Simulation summary

We ran DFT-r2SCAN on a neutral silver vacancy defect in L21 InAg2Y (Ag-rich chemical potentials) and found that its formation enthalpy is 0.44 eV. When a neutral Pt vacancy in ZrPt (Cmcm) (Pt-rich) is calculated with DFT-r2SCAN, the formation enthalpy is 3.53 eV. We ran r2SCAN+U on a neutral Mn vacancy in wolframite-type MnMoO4 (P2/c) (Mn-rich) and found that its formation enthalpy is 5.17 eV. When a neutral La vacancy in La2Rh7 (R-3m) (site 6c at 0 0 0.35, La-rich) is calculated with DFT-r2SCAN, the formation enthalpy is 4.43 eV. We ran DFT-r2SCAN on a neutral iridium vacancy defect in Ir3MgSi7 (R-3c, no. 167) (Ir-rich chemical potentials) and found that its formation enthalpy is 3.97 eV. We ran DFT-r2SCAN on a neutral germanium vacancy defect in AgSr2Ge3 (Fmmm, no. 69) (Wyckoff 16n, x = 0.25, y = 0, z = 0.08, germanium-rich growth) and found that its formation enthalpy is 1.86 eV. We ran DFT-r2SCAN on a neutral Ir vacancy in Ir5ZnIn2B2 (P4/mbm) (site 2c at 0 0.5 0.5, Ir-rich) and found that its formation enthalpy is 0.62 eV. When a neutral Te vacancy in NbTe4 (P4/ncc) (site 16g at 0.03 0.15 0.67, Te-rich) is calculated with r2SCAN+rVV10, the formation enthalpy is 0.68 eV. We ran DFT-r2SCAN on a neutral strontium vacancy defect in PdSrSi3 (I4mm, no. 107) (Sr-rich chemical potentials) and found that its formation enthalpy is 3.61 eV. We ran DFT-r2SCAN on a neutral nitrogen vacancy defect in rock salt ScN (N-rich chemical potentials) and found that its formation enthalpy is 3.27 eV. We ran DFT-r2SCAN on a neutral O vacancy in Gd5Lu3O12 (I212121) (site 8d at 0.11 0.16 0.38, O-rich) and found that its formation enthalpy is 6.83 eV. We ran DFT-r2SCAN on a neutral Ir vacancy in Ti8Mo2Ir (C2/m) (Ir-rich) and found that its formation enthalpy is 4.96 eV. We ran DFT-r2SCAN on a neutral cobalt vacancy defect in CoNb4Si (P4/mcc, no. 124) (Co-rich chemical potentials) and found that its formation enthalpy is 2.42 eV. We ran r2SCAN+U on a neutral oxygen vacancy defect in FeSbO2F2 (C2/c, no. 15) (O-rich chemical potentials) and found that its formation enthalpy is 3.66 eV. When a neutral arsenic vacancy defect in chalcopyrite SnCdAs2 (As-rich chemical potentials) is calculated with r2SCAN+rVV10, the formation enthalpy is 1.84 eV. When a neutral cadmium vacancy defect in ZnCdSe2 (P-4m2, no. 115) (Cd-rich chemical potentials) is calculated with r2SCAN+rVV10, the formation enthalpy is 3.51 eV.